DFT results

KNbP2O8 (C2/c), Ge substituting for P, 1 in 8 | hybrid DFT (HSE06) | average nearest-neighbor distance at the 4-coordinate dopant site: 1.752 angstrom | lattice volume change on a per-atom basis: 1.842 %
Cu2HgSnS4 (I-42m), Ga substituting for Sn, 1 in 4 | DFT (r2SCAN) (remark: doubtful: two programs disagree under PBEsol) | average nearest-neighbor distance at the 4-coordinate dopant site: 2.299 angstrom
ZnSiO3 (Ibam), Bi substituting for Si, 1 in 8 | hybrid DFT (HSE06) | average nearest-neighbor distance at the 4-coordinate dopant site: 2.065 angstrom | lattice volume change on a per-atom basis: 1.294 %
Cu2SiS3 (Cmc21), Sb substituting for Cu, 1 in 12 | DFT (r2SCAN) | average nearest-neighbor distance at the 4-coordinate dopant site: 2.655 angstrom | lattice volume change on a per-atom basis: 3.635 %
chalcopyrite copper gallium sulfide, Ta-on-Ga substitution, on 1 of 8 sublattice sites | DFT (r2SCAN) (remark: doubtful: two programs disagree under PBEsol) | average nearest-neighbor distance at the 4-coordinate dopant site: 2.381 angstrom
Ag₃Cu₃P₂S₈ (#1), Au-on-Ag substitution (site 3 of 3), on 1 of 6 sublattice sites | hybrid DFT (HSE06) (remark: doubtful: the result may have an error that comes from the set-up or the analysis) | average nearest-neighbor distance at the 4-coordinate dopant site: 2.564 angstrom
GeSi₅C₂ (#156), S-on-C substitution (next to 4 Si), on 1 of 8 sublattice sites | DFT (r2SCAN) (remark: doubtful: the cell, or its vacuum, may be too small for this result) | average nearest-neighbor distance at the 4-coordinate dopant site: 2.536 angstrom
hafnium germanate (#88), As-on-Ge substitution, 25% As substitution | hybrid DFT (HSE06) (remark: doubtful: two programs disagree under PBEsol) | average nearest-neighbor distance at the 4-coordinate dopant site: 1.827 angstrom
AgAlS2 (P3m1), Bi substituting for S (4-fold site), 25% Bi | DFT (r2SCAN) | average nearest-neighbor distance at the 4-coordinate dopant site: 2.956 angstrom | lattice volume change on a per-atom basis: 11.88 %
stannite Cu₂HgSnTe₄, Ge-on-Te substitution, on 1 of 16 sublattice sites | DFT (r2SCAN) | average nearest-neighbor distance at the 4-coordinate dopant site: 2.510 angstrom | lattice volume change on a per-atom basis: -1.586 %
In₃Al₄As₇ (#8), O-on-As substitution (site 1 of 7), on 1 of 21 sublattice sites | DFT (r2SCAN) (remark: doubtful: a label or description may not fit the structure that was computed) | average nearest-neighbor distance at the 4-coordinate dopant site: 2.289 angstrom
rubidium lithium molybdate (#9), Pb-on-Li substitution, on 1 of 4 sublattice sites | hybrid DFT (HSE06) | average nearest-neighbor distance at the 4-coordinate dopant site: 2.375 angstrom | lattice volume change on a per-atom basis: 5.452 %